crystal & space group & method & mean atomic volume [Å^3/atom] \\
\hline
tetragonal ZnY2GeN4 & I-42m & DFT-r2SCAN & 14.8 \\